Calculated properties

Task: estimate the MACE-MPA-0 (machine-learned potential) result for tetragonal FePt₂Ni [P4/mmm] (+1% biaxial strain in the (110) plane).
Answer: energy relative to the unstrained cell 3.061 meV/atom and mean in-plane stress, positive in tension 3.538 GPa

Task: estimate the PET-OMat-S (machine-learned potential) result for monoclinic ZrV₃O₈ [C2/m] (-3% uniaxial strain along [010]).
Answer: energy relative to the unstrained cell 8.465 meV/atom and uniaxial stress, positive in tension -8.181 GPa

Task: estimate the PBEsol result for orthorhombic TaNbP₂ [Pmm2] (-1% biaxial strain in the (001) plane).
Answer: energy relative to the unstrained cell 3.998 meV/atom and mean in-plane stress, positive in tension -4.121 GPa

Q: What does PET-MAD-S 1.6 (machine-learned potential) give for orthorhombic InGaSe₂ [I222] (-2% biaxial strain in the (001) plane)?
A: The energy relative to the unstrained cell is 4.383 meV/atom and the mean in-plane stress, positive in tension is -1.397 GPa.

Task: estimate the SevenNet-0 (machine-learned potential) result for rhombohedral IrCo₃Si₄ [R3] (+2% uniaxial strain along [0001], other dimensions held).
Answer: energy relative to the unstrained cell 4.448 meV/atom and uniaxial stress, positive in tension 5.864 GPa

Task: estimate the MACE-MPA-0 (machine-learned potential) result for a two-dimensional structure of TiSnS₄ (+3% biaxial strain in its plane).
Answer: energy relative to the unstrained cell 16.13 meV/atom and mean in-plane stress, positive in tension 2.158 N/m

Task: estimate the PET-OMat-S (machine-learned potential) result for trigonal GeSi₃C₄ [P3m1] (-1.5% biaxial strain in the (0001) plane, other dimensions held).
Answer: energy relative to the unstrained cell 8.650 meV/atom and mean in-plane stress, positive in tension -8.780 GPa

Task: estimate the MACE-MPA-0 (machine-learned potential) result for CSi2N4 [P21/m] (+2% uniaxial strain along [010]).
Answer: energy relative to the unstrained cell 4.351 meV/atom and uniaxial stress, positive in tension 7.450 GPa

Task: estimate the LDA result for monoclinic Sn₄S₅Se₃ [Cm] (-1.5% biaxial strain in the (100) plane).
Answer: energy relative to the unstrained cell 2.602 meV/atom and mean in-plane stress, positive in tension -1.228 GPa

Q: What does PET-MAD-S 1.6 (machine-learned potential) give for hexagonal ThZn₂ [P6/mmm] (+1.2% shear strain between [1-100] and [11-20])?
A: The energy relative to the unstrained cell is 0.508 meV/atom and the shear stress is 0.604 GPa.

Q: What does MACE-MPA-0 (machine-learned potential) give for tetragonal Cu₂SiO₄ [I4₁/amd] (-1.5% uniaxial strain along [001]) (remark: doubtful: it relaxed to a cell whose proportions differ from the given one's by over 8%)?
A: The energy relative to the unstrained cell is 0.251 meV/atom and the uniaxial stress, positive in tension is -0.476 GPa.

Task: estimate the GFN1-xTB (tight binding) result for anatase (TiO₂) (-1.6% biaxial strain in the (100) plane).
Answer: energy relative to the unstrained cell 2.160 meV/atom and mean in-plane stress, positive in tension -2.311 GPa